DFT results

LAK on r2SCAN geometries run on amorphous oxide of In and Zn in the atomic ratio 1:1, Zn atom (bonded to 4 O at 1.95 to 2.04 Å) (the higher in coupling of 2 such), undefected host, quenched structure no. 1 (remark: such values missed their lab check; a learned potential made the glass) finished: electric quadrupole interaction constant C_Q(⁶⁷Zn) = 26.0 MHz
HSE06 on r2SCAN geometries run on amorphous oxide of Ga and Zn in the atomic ratio 1:1, Zn atom (bonded to 4 O; 3.83 Å from the defect) at an O vacancy holding one H (charge +1; as H on metal; the missing O was bonded to 3 Ga; nearest metals Ga at 1.7 Å, Ga at 2.0 Å, Ga at 2.7 Å, Zn at 3.2 Å and Zn at 3.2 Å) (remark: such values missed their lab check; a learned potential made the glass) finished: electric quadrupole interaction constant C_Q(⁶⁷Zn) = -25.5 MHz
HSE06 on r2SCAN geometries run on a-InGaZnO4 at a low density of 4.75 g/cm³, Zn atom (bonded to 5 O at 1.98 to 2.26 Å), undefected host, quenched structure no. 8 (remark: such values missed their lab check; a learned potential made the glass) finished: electric quadrupole interaction constant C_Q(⁶⁷Zn) = 21.4 MHz
r²SCAN run on amorphous multicomponent oxide with In, Ga and Zn cations in a mole ratio of 1:3:2, Zn atom (bonded to 5 O; 3.94 Å from the defect) at interstitial H (charge +1; as a hydroxyl; nearest metals Ga at 2.5 Å, Ga at 2.6 Å, In at 2.9 Å, In at 3.3 Å and Zn at 3.5 Å) (remark: such values missed their lab check; a learned potential made the glass) finished: electric quadrupole interaction constant C_Q(⁶⁷Zn) = 15.1 MHz, EFG asymmetry parameter η = 0.25